Calculated properties

formula, space group, case, theory, remark, result
LaTaN2O, Pmc21, "N-site Si (6-fold site), on 1 of 16 sublattice sites", r²SCAN, -, M_tot per cell 1 μ_B; maximum local spin moment 0.261 μ_B
Cd4S3Te, P-4m2, "S-site Sb (site 2 of 2), on 1 of 12 sublattice sites", HSE, doubtful, calculated largest eigenvalue gap in the neighborhood of the Fermi level 0.935 eV; M_tot per cell 1 μ_B; maximum local spin moment 0.407 μ_B
MoFeRhNi(100) slab, I-4m2, 3.6 Å thick, GGA-PBEsol, -, mean nearest-neighbour distance 2.425 Å; z_max − z_min of the slab's atomic positions 2.040 Å; shortest interatomic distance d_min 2.383 Å
Ti3CoPd2, P4/mmm, -, MACE-MPA-0 (machine-learned potential), -, V/N 15 Å³ per atom
Fe3Pt2Ni(110) slab, P4/mmm, 7.5 Å thick, GGA-PBEsol, -, N(E) within ~0.2 eV of EF 1.049 states/eV per atom; spin polarization P close to the Fermi level -57.73 %; maximum local spin moment 3.110 μ_B
WPt5, Cmmm, -, r²SCAN, -, V/N 15 Å³ per atom
Sc2PtPd, P4/mmm, -, r²SCAN, -, a-axis lattice constant 4.628 Å; lattice parameter c 3.317 Å
AcOH(110) slab, F-43m, 6.2 Å thick, SCAN, -, calculated bandgap energy 3.4 eV
Pb2CdSeTe2(110) slab, C2/m, 12.5 Å thick, PET-OMAD-S (machine-learned potential), -, surface energy per unit area 0.3 J/m^2
MgPtO3, R3c, "Zn substituting for Mg, 1 in 8", r²SCAN, -, a-axis lattice constant 5.161 Å; lattice parameter c 13.72 Å; average nearest-neighbor distance at the 6-coordinate dopant site 2.102 Å; volume change per atom 0.223 %
ScRh6Ga5, Cmmm, "(010) surface, 19.2 Å film", HISS, doubtful: it includes the strain energy of another functional's geometry, surface energy per unit area 1.7 J/m^2
Au2Ag3Zn6, C2/m, -, r²SCAN+SOC, -, calculated bandgap energy 0.0 eV